DFT results

1. stibnite (Sb2S3), argon in an interstitial position: r²SCAN+rVV10 (remark: the guest may have taken a host atom's site) shortest Ar–S bond length, q = +2 3.09 Å